Within DFT-r2SCAN, Sr4ZrPb3O12 (P-1) (-1.6% biaxial strain in the (010) plane) is found to have a lowest zone-center optical phonon frequency (negative if imaginary) of 77.56 1/cm, an orientationally averaged electronic relative permittivity ε_r,∞ of 4.989 and a directionally averaged long-wavelength refractive index of 2.233.

Within DFT-PBEsol, Rb₂ZnGeS₄ (I4̄2m, No. 121) (at the lattice parameters of Rb₂ZnGeSe₄) is found to have a lowest zone-center optical phonon frequency (negative if imaginary) of 25.70 1/cm.